First-principles data

r2SCAN+rVV10 predicts that BaYAgS3 in Cmcm has a V/N of 24.0 A^3/atom. r2SCAN predicts that the (001) surface of Mn2Pd5I in P-4m2 has a surface energy σ of 0.05 J/m2.